| Compound | Theory | Shortest bond from adsorbate Al to surface Cu [Å] | Shortest bond from adsorbate Cl to surface Cu [Å] | Al-C bond length within the adsorbate [Å] | C-H bond length within the adsorbate [Å] | Al-Cl bond length within the adsorbate [Å] |
|---|---|---|---|---|---|---|
| Al(CH3)Cl2 adsorbed on Cu(111) | rev-vdW-DF2 | 2.50 | 2.50 | 1.96 | 1.10 | 2.24 |